First-principles data

Task: estimate the r²SCAN on HSE06 geometries result for La on Hf's site next to Ta on Hf's site in HfO2 in Pca21 (charge +1, spin 1/2, about C1 symmetry, nucleus: La with 8 O at 2.29 to 2.91 Å, part of the defect, 2.31 Å from the atom with the most spin) (remark: a lower, rearranged state exists; the electron may be partly the host's own).
Answer: atomic spin population (Voronoi partitioning) 0.033 electrons

Q: What does HSE06 give for the P-vacancy pair (P$_\text{Si}$–V$_\text{C}$) in beta-silicon carbide (3C polytype, charge 0, spin 1/2, about Cs symmetry, nucleus: Si with 4 C at 1.87 to 1.89 Å, 3.03 Å from the atom with the most spin)?
A: The atomic spin population (Voronoi partitioning) is 0.021 electrons, the s-orbital spin population in the atom's PAW sphere is 0.002 electrons, the p-projected spin magnetization within the atom's PAW sphere is 0.007 electrons and the N$_{d}$↑ − N$_{d}$↓ in the atom's PAW sphere is 0.003 electrons.